First-principles data

r2SCAN+U shifted to the HSE06 gap predicts that CsTlUBr6 in P-31c has a zero-frequency electronic refractive index of 1.72, a high-frequency dielectric constant ε∞ of 2.97, a n at 589 nm of 1.77, a zero-frequency electronic birefringence Δn(0) of 0.039, a 589 nm birefringence of 0.047 and a νd of 24. DFT (r2SCAN) predicts that Y2FeAu in P4/mmm has a bare conduction-electron plasma energy Ep of 3.41 eV, a minimum unscreened plasma energy over polarizations of 2.31 eV, a position of the lowest plasmon resonance of 12.11 eV, a plasmonic figure of merit −ε′/ε″ at 633 nm of 0.36, a solar-weighted absorptance of an optically thick sample of 42 % and a visible light transmission (VLT) through a 10 nm film of 42 %. r2SCAN+rVV10 gives RbBBr3 in Pnnm, no. 58 a formation energy from the elements of -1.15 eV atom⁻¹. DFT (r2SCAN) predicts that NaGeSbO5 in C2/c, no. 15 has an avg. Bader vol. (Na) of 8.4 Å^3, an avg. Bader vol. (Ge) of 7.7 Å^3, an avg. Bader vol. (Sb) of 8.7 Å^3 and an avg. Bader vol. (O) of 14.8 Å^3. DFT (r2SCAN) predicts that CaAu2Si2 in I4/mmm, no. 139 has an ε″ (interband, 0.5 eV) of 14, an ε″ (interband, 0.75 eV) of 21, an ε″ (interband, 1 eV) of 20, an ε″ (interband, 1.25 eV) of 12, an ε″ (interband, 1.5 eV) of 12 and an ε″ (interband, 2 eV) of 9.0. DFT (r2SCAN) gives PaCo2Ni in P4/mmm, no. 123 a Pa 6d electron count per atom (filled states) of 3.7, an occupied Pa 6d band center relative to the Fermi level of -3.61 eV, a Pa 5f electron count per atom (filled states) of 1.8, an occupied Pa 5f band center relative to the Fermi level of -2.10 eV, a Co 3d electron count per atom (filled states) of 7.9 and an occupied Co 3d band center relative to the Fermi level of -2.04 eV. r2SCAN+U gives AgMnPuO6 in P-31c an Ag 4d electron count per atom (filled states) of 9.7, a mean energy of the filled silver 4d states measured from the valence band edge of -1.99 eV, a Mn 3d electron count per atom (filled states) of 4.8, a mean energy of the filled manganese 3d states measured from the valence band edge of -4.82 eV, a Pu 6d electron count per atom (filled states) of 1.5 and a mean energy of the filled plutonium 6d states measured from the valence band edge of -4.98 eV. DFT (r2SCAN) gives Ni6RuGa in Fmmm, no. 69 an average Ni Bader charge of -0.04 e, an average Ru Bader charge of -0.22 e and an average Ga Bader charge of 0.45 e. DFT (r2SCAN) gives Sc3PS2 in P-3m1, no. 164 an ωp of 5.48 eV, a square root of the mean-square Fermi velocity of 6.80 ×10⁵ m/s, a figure of merit ρ0λ of 11.8 ×10⁻¹⁶ Ω m², a lowest plasma frequency ωp of 5.46 eV, a maximum plasma frequency of 5.49 eV and a ρλ product along the best axis of 11.7 ×10⁻¹⁶ Ω m². DFT (r2SCAN) gives Sc2Rh4Ga3 in C2/m, no. 12 a reflectance at 450 nm of 44 %, a reflectance at 550 nm of 48 %, a reflectance at 633 nm of 53 % and a reflectance at 650 nm of 54 %. DFT (r2SCAN) predicts that SrPd2Au3 in P6/mmm has an avg. Bader vol. (Sr) of 18.6 Å^3, an avg. Bader vol. (Pd) of 18.6 Å^3 and an avg. Bader vol. (Au) of 21.7 Å^3. DFT (r2SCAN) predicts that Na2HoWO4(PO4) in Ibca, no. 73 has a distance between the nearest phosphorus and oxygen atoms of 1.53 Å, a distance between the nearest tungsten and oxygen atoms of 1.77 Å, a distance between the nearest holmium and oxygen atoms of 2.26 Å and a distance between the nearest sodium and oxygen atoms of 2.27 Å. DFT (r2SCAN) predicts that La3Ru2Pd in P4/mmm, no. 123 has a colour parameter L* of 78, a color coordinate a* of 0.00, a b* value of 1 and a C* (CIELAB color) of 1. DFT (r2SCAN) gives Sr3Pd2Ag3 in Cmcm, no. 63 a colour parameter L* of 77, a color coordinate a* of 0.00, a b* value of 5 and a C* (CIELAB color) of 5. DFT (r2SCAN) predicts that LaRh6In5 in Cmmm has a reflectance at 450 nm of 51 %, a reflectance at 550 nm of 51 %, a reflectance at 633 nm of 51 % and a reflectance at 650 nm of 51 %. DFT (r2SCAN) gives BaPaPN4 in P21/m a distance between the nearest phosphorus and nitrogen atoms of 1.64 Å, a distance between the nearest protactinium and nitrogen atoms of 2.23 Å and a distance between the nearest barium and nitrogen atoms of 2.76 Å.